{"formula": "Sn5Si3", "sg": "Amm2", "xc": "PBEsol", "heat of formation [eV/atom]": 0.14}